First-principles data

crystal	space group	case	functional	remark	result	measured
rhombohedral CrBiO3	R32	-	MACE-MPA-0 (machine-learned potential)	-	elastic tensor component C44 40.95 GPa; Poisson's ratio ν_H in the Hill approximation 0.373; longitudinal sound speed in the polycrystalline material 5.109 km/s; transverse wave speed c_T in a polycrystalline solid 2.301 km/s; θ_D from the mean sound velocity 325.0 K	-
monoclinic Si2GeO6	C2	-	DFT-PBEsol	-	static dielectric constant 5.2	-
Cd5HgS6	Cm	(010) surface, 18.9 Å film	DFT-r2SCAN	-	surface energy per unit area 0.45 J/m2	-
wurtzite SiGe	P63mc	(10-10) surface, 10.3 Å film, hydrogen-capped	PBE0@PBE	-	theoretical bandgap energy 2.07 eV	Si0.5Ge0.5 (alloy, amorphous): optical gap = 1.45 eV (film, hydrogenated a-Si,Ge:H, about 50 at.% Ge, glow discharge, Tauc plot)
hexagonal CrMo3N4	P-6m2	neutral Mo vacancy defect (site 2 of 2), 32-atom supercell	DFT-PBE	doubtful	density of electronic states g(E) within roughly 0.4 eV on either side of the Fermi level 0.533 states/eV per atom	-
orthorhombic ordered Mg0.5Zn0.5GeO3	Pmc21	neutral Zn vacancy defect, 40-atom supercell	DFT-PBE	-	theoretical largest E_g near the Fermi energy 2.207 eV; theoretical highest occupied to lowest unoccupied eigenvalue gap 0.021 eV	-
trigonal Mo2W2NbC5	P3m1	Fe substituting for W (site 2 of 2), substitution level 1/8	DFT-PBEsol	-	substitution energy 1.50 eV	-
tetragonal Fe2SrAs2	I4/mmm	(101) facet, 3.8 Å thick layer	DFT-r2SCAN	doubtful	CBM depth below vacuum 4.25 eV	-
In4Se3S	P3m1	neutral In vacancy (site 1 of 4), 32-atom cell, from the pure elements	PBE+D3(BJ)	-	energy of formation 2.79 eV	-
tetragonal Cs2FI	P4/mbm	(100) facet, 13.1 Å thick layer	DFT-PBEsol	-	surface energy per unit area 0.14 J/m2	-
2H-SnS2	-	nanosheet, N = 4 layers	DFT (LDA)	-	theoretical smallest valence-to-conduction band gap at the same k-point 1.500 eV	bulk SnS2 (CdI2 type, P-3m1): smallest direct gap = 2.88 eV (single crystal, forbidden direct transitions, optical absorption)
trigonal HgAg5SbO6	P-31c	neutral antisite Sb on the Ag sublattice (3-fold site), 26-atom supercell, elemental reference states	DFT-PBE	-	energy of formation -0.31 eV	-
tetragonal ordered BTa0.5Nb0.5O4	I-4m2	neutral antisite Ta on the Nb sublattice, 48-atom supercell, elemental reference states	SevenNet-0 (machine-learned potential)	-	energy of formation -1.15 eV	-
In2Ga2P3As	R3m	neutral P-on-As antisite, 32-atom cell	DFT (LDA)	-	theoretical highest occupied to lowest unoccupied eigenvalue gap 0.155 eV; theoretical largest E_g near the Fermi energy 0.238 eV	-
monoclinic ordered MoS1.5Se0.5	Pm	-	HSE06@PBE	-	theoretical smallest valence-to-conduction band gap at the same k-point 2.004 eV	-
monoclinic ordered Na0.5Li0.5Si2N3	Cm	-	optB88-vdW	-	electron effective mass 0.44 mₑ	-
Cu	-	Si on a lattice site, substitution level 1/27	DFT-PBEsol	-	density of electronic states g(E) within roughly 0.4 eV on either side of the Fermi level 0.310 states/eV per atom	-
Ca3La3Pb2	R-3m	-	PBE+D3	-	density of electronic states g(E) within roughly 0.4 eV on either side of the Fermi level 0.825 states/eV per atom	-
tetragonal AlCoRu	I4mm	(100) facet, 5.7 Å thick layer	DFT-PBEsol	doubtful	density of electronic states g(E) within roughly 0.2 eV on either side of the Fermi level 1.236 states/eV per atom	-
orthorhombic Al6NbTi	Cmmm	neutral antisite Nb on the Ti sublattice, 48-atom supercell	DFT-PBEsol	-	density of electronic states g(E) within roughly 0.4 eV on either side of the Fermi level 0.310 states/eV per atom	-
PtCoOSe	R3m	(11-20) surface, 7.9 Å film	revPBE	-	density of electronic states g(E) within roughly 0.2 eV on either side of the Fermi level 0.687 states/eV per atom	-
monoclinic AlGa3GeO8	Cm	-	HSE06@PBE	-	theoretical largest E_g near the Fermi energy 4.470 eV; theoretical highest occupied to lowest unoccupied eigenvalue gap 4.470 eV	-
orthorhombic ordered In0.5Sc0.5N	Pna21	(010) facet, 3.5 Å thick layer	RPBE	-	CBM depth below vacuum 2.12 eV	-
cubic Au3Y3Sb4	I-43d	neutral Y vacancy defect, 40-atom supercell, elemental reference states	PET-OMat-S+D3(BJ) (machine-learned potential)	-	energy of formation 3.75 eV	-
Pb5S4Te	R-3m	(11-20) surface, 6.5 Å film	PET-OMat-S (machine-learned potential)	-	surface energy per unit area 0.48 J/m2	-
Pt6ZnAl	P4/mmm	Ga substituting for Al, 1 in 4	DFT-PBEsol	-	substitution energy 1.07 eV	-
orthorhombic Mo2W	Fmmm	(010) facet, 6.7 Å thick layer	DFT-PBE	-	density of electronic states g(E) within roughly 0.2 eV on either side of the Fermi level 0.938 states/eV per atom	-
WVN2	P-3m1	(10-10) surface, 7.3 Å film	WC	-	work function 4.46 eV	-
monoclinic ordered Na2Mg0.5Cd0.5Cl4	P2/m	-	SevenNet-l3i5 (machine-learned potential)	-	polycrystalline shear modulus in the Voigt-Reuss-Hill approximation 10.10 GPa; Hill Young's modulus E_H 26.53 GPa; max. Γ phonon freq. (computed cell) 305.8 cm⁻¹; excess enthalpy over a mechanical mixture of Pbam Na2CdCl4 and Pbam Na2MgCl4 1.345 meV per atom; Poisson's ratio ν_H in the Hill approximation 0.313; longitudinal sound speed in the polycrystalline material 3.815 km/s	-
trigonal ordered Ge0.25Sn0.5Si0.25O2	P3	-	PBE+D3	doubtful: it includes the strain energy of another functional's geometry	excess enthalpy over a mechanical mixture of P3 GeSi3O8 and P3 GeSn3O8 -0.876 meV per atom	-
MgO	-	(001) facet, 6.4 Å thick layer	DFT-PBE	-	average nearest-neighbour interatomic distance 2.113 Å; film thickness t from the outermost nuclear positions 4.303 Å; min. internuclear distance 2.102 Å	-
tetragonal ordered ZnS0.8Te0.2	I-4m2	(100) facet, 7.9 Å thick layer	DFT-PBEsol	doubtful: it includes the strain energy of another functional's geometry	surface energy per unit area 0.42 J/m2	-